{"compound": "PdSn", "space_group": "Pnma", "system": "+0.75% uniaxial strain along [100]", "method": "PET-MAD-S 1.6 (machine-learned potential)", "strain energy [meV atom⁻¹]": 0.190, "stress along the uniaxial loading direction (positive for tension) [GPa]": 0.418}
{"compound": "beta-InSe", "space_group": "P63/mmc, No. 194", "system": "+2% isotropic strain within the (0001) plane", "method": "rev-vdW-DF2", "strain energy [meV atom⁻¹]": 4.893, "mean biaxial stress (tension positive) [GPa]": 1.254}
{"compound": "CdZn4O5", "space_group": "Immm, No. 71", "system": "+1.5% uniaxial deformation along [010]", "method": "SevenNet-l3i5 (machine-learned potential)", "strain energy [meV atom⁻¹]": 0.816, "stress along the uniaxial loading direction (positive for tension) [GPa]": 1.566}
{"compound": "Ni5GaP", "space_group": "P4/mmm", "system": "+1% biaxial strain in the (100) plane", "method": "PET-OMAD-S (machine-learned potential)", "strain energy [meV atom⁻¹]": 1.846, "mean biaxial stress (tension positive) [GPa]": 2.594}
{"compound": "In5Te6", "space_group": "C2/m", "system": "-3% biaxial strain in the (010) plane", "method": "PET-OMAD-S (machine-learned potential)", "strain energy [meV atom⁻¹]": 11.39, "mean biaxial stress (tension positive) [GPa]": -2.099}
{"compound": "Pt8SeS7", "space_group": "P1, No. 1", "system": "-0.8% uniaxial deformation along [010]", "method": "r2SCAN", "strain energy [meV atom⁻¹]": 0.504, "stress along the uniaxial loading direction (positive for tension) [GPa]": -1.122}
{"compound": "InAl7N2P6", "space_group": "Pmm2, No. 25", "system": "-1.2% uniaxial deformation along [010]", "method": "r2SCAN", "strain energy [meV atom⁻¹]": 1.324, "stress along the uniaxial loading direction (positive for tension) [GPa]": -1.935}
{"compound": "PbSnO3", "space_group": "I4/mcm, No. 140", "system": "+1.5% isotropic strain within the (001) plane", "method": "rMS-RPBEl", "strain energy [meV atom⁻¹]": 3.967, "mean biaxial stress (tension positive) [GPa]": 3.486}
{"compound": "γ-CsPbI3", "space_group": "Pnma, No. 62", "system": "under biaxial strain of +1.5% in the (001) plane, other dimensions fixed", "method": "r2SCAN", "strain energy [meV atom⁻¹]": 1.671, "mean biaxial stress (tension positive) [GPa]": 0.397}
{"compound": "CaGeO3 wollastonite", "space_group": "P-1, No. 2", "system": "+0.8% isotropic strain within the (001) plane", "method": "rigid-ion Morse (force field)", "strain energy [meV atom⁻¹]": 0.886, "mean biaxial stress (tension positive) [GPa]": 1.245}
{"compound": "cinnabar (HgS)", "space_group": "P3221", "system": "+0.75% biaxial strain in the (11-20) plane", "method": "SevenNet-0+D3(BJ) (machine-learned potential)", "strain energy [meV atom⁻¹]": 0.426, "mean biaxial stress (tension positive) [GPa]": 0.377}
{"compound": "MgLa2Co2", "space_group": "Cmmm", "system": "+1.2% uniaxial strain along [001]", "method": "SevenNet-l3i5 (machine-learned potential)", "remark": "doubtful: it relaxed to a cell whose proportions differ from the given one's by over 8%", "strain energy [meV atom⁻¹]": 0.436, "stress along the uniaxial loading direction (positive for tension) [GPa]": 0.489}
{"compound": "VGe2", "space_group": "P6222, No. 180", "system": "-2% isotropic strain within the (0001) plane", "method": "PBEsol", "strain energy [meV atom⁻¹]": 12.82, "mean biaxial stress (tension positive) [GPa]": -7.320}
{"compound": "In4AlP4Sb", "space_group": "R3m, No. 160", "system": "+1% uniaxial deformation along [0001]", "method": "mBEEF", "strain energy [meV atom⁻¹]": 0.865, "stress along the uniaxial loading direction (positive for tension) [GPa]": 1.134}
{"compound": "Ruddlesden-Popper Sr2TiO4", "system": "+4.5% uniaxial deformation along [110]", "method": "PET-OMat-S (machine-learned potential)", "strain energy [meV atom⁻¹]": 15.15, "stress along the uniaxial loading direction (positive for tension) [GPa]": 7.590}
{"compound": "CuInTe2", "space_group": "Pmn21", "system": "+1.5% biaxial strain in the (001) plane", "method": "PBEsol", "strain energy [meV atom⁻¹]": 2.194, "mean biaxial stress (tension positive) [GPa]": 0.765}